According to HSE06 on r²SCAN+rVV10 geometries, h-BN-like Al0.67Sc0.33N with 8.33% Y substitution on the cation sublattice, layers constrained to be planar (fully relaxed, single Al28Sc16Y4N48 SQS) (remark: not checked against measurements) has an energy relative to the wurtzite phase of 86.4 meV per formula unit.